Calculated properties

The point defect $\mathrm{H_{i}}$ in diamond-cubic germanium (at the measured lattice, charge 0, spin 1/2, about D3d symmetry, nucleus: Ge with 4 Ge at 2.43 to 2.45 Å, 5.92 Å from the atom with the most spin, mean of 6 alike) was studied in r²SCAN on HSE06 geometries (remark: this charge is never the stable one; probably depends on the cell's size), where its net spin on the atom (in its Voronoi cell) equals 0.012 electrons. The etch step (*Si)(*SiH)2Si• + CH3Cl(g) → (*Si)(*SiH)2SiCl + CH3(g) (the dangling bond taking Cl from CH3Cl) on Si(110) surface with each topmost Si atom bonded to one H atom (periodic slab with a lateral area of 1.25 nm²) was studied in transition-state theory on HSE06-D3(BJ)//r²SCAN+rVV10 with a CCSD(T) cluster correction (remark: this method missed its lab check on barriers; semilocal DFT tends to lower or remove radicals' barriers), where its log10 of the rate of crossing the barrier in s⁻¹ (from the gas at 1 Torr, per free site, 25 °C) equals -2.5, its log10 of the rate of crossing the barrier in s⁻¹ (from the gas at 1 Torr, per free site, 250 °C) equals 0.0, its log10 of the rate of crossing the barrier in s⁻¹ (from the gas at 1 Torr, per free site, 600 °C) equals 1.5, its log10 of the rate constant of crossing the barrier in s⁻¹ (from the adsorbed state, 25 °C) equals 3.9 and its log10 of the rate constant of crossing the barrier in s⁻¹ (from the adsorbed state, 250 °C) equals 7.5. the reaction Ru(EtCp)2* → Ru(cyclo[C(CH2CH3)CCHCHCH])(EtCp)* + H* on Ru(10-15) precovered with 5.9 O per nm² (simulation cell of 1.69 nm² in the surface plane) was studied in rev-vdW-DF2 (remark: the layer rearranges into a higher form than its reference, and a lower one may exist; the search may have missed a lower arrangement of the layer), where its C-H distance in the transition state (breaking bond) equals 1.61 Å, its magnitude of the transition state's imaginary frequency (rigid slab) equals 849 cm-1, its net Bader charge on the adsorbate in the transition state equals 0.15 e and its zero-point correction to the forward barrier equals -0.11 eV. the reaction MoO2F2* → MoO2F* + F* on Mo(110) precovered with 10.7 NH per nm² (1.12 nm² cell) was studied in harmonic transition-state theory on optB88-vdW//rev-vdW-DF2 (remark: the same calculation in rev-vdW-DF2 missed its lab check on clean surfaces' barriers; the barrier may be too high, as the path starts above the reactants' lowest state; the layer rearranges into a higher form than its reference, and a lower one may exist; may be too fast, as any rise to the separated fragments isn't counted), where its log10 of the reaction probability per collision from the gas (300 °C, if the layer doesn't block it) equals 0.0. Within RPBE, Nb(110) with adsorbed NH$_2$ and no other surface species or termination layer (0.81 intact molecules per nm²) is found to have a shortest bond from adsorbate N to surface Nb of 2.27 Å. Within ωB97M-V/C-PCM//B3LYP-D4, aqueous Si-N scission of Si(NHSiH$_3$)$_2$(NH$_2$)-NH$_2$ (SiN cluster model) by 2 HF (explicit solvation by 3 extra waters, 1 molar etchant in preassociated form, associative channel) (remark: this method missed its lab check) is found to have a Gibbs energy of the reactant complex relative to the separated reactants (25 °C) of -8.9 kJ/mol, a Gibbs energy of the first transition state relative to the separated reactants (Si-F forms and H transfer, 25 °C) of 12.2 kJ/mol, a Gibbs energy of the first intermediate relative to the separated reactants (adduct, 25 °C) of -37.4 kJ/mol, a Gibbs energy of the second transition state relative to the separated reactants (2 H transfers, 25 °C) of -34.5 kJ/mol, a Gibbs energy of the second intermediate relative to the separated reactants (adduct, 25 °C) of -68.8 kJ/mol and a Gibbs energy of the third transition state relative to the separated reactants (Si-N breaks, 25 °C) of -30.9 kJ/mol. Within r²SCAN+rVV10, Cl-adsorbed Pd(100) (θ = 19.8 Cl/nm², initially adsorbate-free surface) (lateral cell area of 1.21 nm²) (remark: a rebuilt layer, which a real surface needn't reach; from a provisional projection; its electronic state is in doubt; r2SCAN+rVV10's magnetism here may be an artefact) is found to have a mean ICOHP of the intact back bonds to Pd before the modification (lifted surface Pd bonded to 4 Cl of the added atoms) of -1.06 eV and a mean ICOHP of the intact back bonds to Pd after the modification (lifted surface Pd bonded to 4 Cl of the added atoms) of -0.09 eV. Within RPBE//rev-vdW-DF2, the reaction SiHCl$_3$* → SiHCl$_2$* + Cl* on Ni/Si-terminated NiSi(111) precovered with 1.9 (Cp) per nm² (simulation cell of 1.54 nm² in the surface plane) (remark: the surface itself rearranges; the layer rearranges into a higher form than its reference, and a lower one may exist; a lower path, on which other bonds change too, may exist; the saddle is mainly another motion than the bond's breaking; the reactant is unbound in this method, so this means little) is found to have an activation barrier from the adsorbed reactant of 1.56 eV. Within DFT-r2SCAN, an O atom (bonded to 3 Ga; 2.83 Å from the defect) at an O vacancy (charge +2; the missing O was bonded to 3 Ga; nearest metals Ga at 2.2 Å, Ga at 2.5 Å, Ga at 2.5 Å, Ga at 3.0 Å and Ga at 3.6 Å) in Ga$_2$O$_3$ (amorphous) (remark: not checked against measurements; a learned potential made the glass; without the cell's charged background, about 0.2 eV higher per unit of positive charge; with the core hole its sign may differ) is found to have an initial-state O 1s binding-energy shift (relative to its element's mean in the defect-free film) of -0.08 eV and an initial-state O 1s binding-energy shift (relative to the same atom without the defect) of 0.07 eV. 2H-WS2 (P63/mmc) with Mo on 4.17% of the W sites (7.7×10²⁰ cm⁻³) (bulk layered crystal, periodic array of neutral dopants, at the undoped r2SCAN+rVV10 lattice, no spin-orbit coupling) was studied in r²SCAN on r²SCAN+rVV10 geometries (remark: not checked against measurements), where its band velocity relative to the undoped band's (corrected for the array's band folding, conduction band, at the level that one electron per dopant would reach) equals 0.98, its spectral weight kept by the unfolded band (conduction band, at the level that one electron per dopant would reach) equals 98 %, its share of the band on Mo (conduction band, at the level that one electron per dopant would reach) equals 4.0 % and its share of the band on the replaced atom before doping (conduction band, at the level that one electron per dopant would reach) equals 3.1 %. Within CCSD(T)//ωB97X-D3(BJ), the gas-phase dissociative ionization e⁻ + Ni(MeCp)F → Ni(MeCp) + F⁺ + 2 e⁻ (remark: not checked against measurements) is found to have a thermochemical threshold energy at 0 K of 22.62 eV. The point defect $\mathrm{Rh_{Co}}$ in CoSi$_2$ (cobalt disilicide) (#225) was studied in optB86b-vdW on r²SCAN geometries (remark: not checked against measurements), where its solution energy (against bulk Rh and bulk Co) equals 0.11 eV.